DFT results

DFT-LDA predicts that an atomically thin sheet of SnNbSe4 has a DOS near EF (about ±0.2 eV) of 0.435 states/eV per atom.